Computed values

We ran HISS on Co substituting for V in D022 VAl3 in I4/mmm (1 in 9) and found that its electronic DOS in a window of about ±0.4 eV centered on the Fermi energy is 0.125 states/eV per atom.

We ran PBEsol on a neutral Mo monovacancy in NbMo2Pt in P4_2/mmc, No. 131 (cell size N_atoms = 32) and found that its electronic DOS in a window of about ±0.4 eV centered on the Fermi energy is 1.066 states/eV per atom.

When a 2D sheet of ordered Hf0.75Zr0.25Se0.25Te1.75 in Cm, No. 8 (number of layers: 1) is calculated with r²SCAN+D3(BJ), the electronic DOS in a window of about ±0.2 eV centered on the Fermi energy is 0.140 states/eV per atom.

When a neutral Zr vacancy (9-fold site) in ZrRuSi in Cc (36-atom cell) is calculated with AM05, the electronic DOS in a window of about ±0.4 eV centered on the Fermi energy is 0.436 states/eV per atom.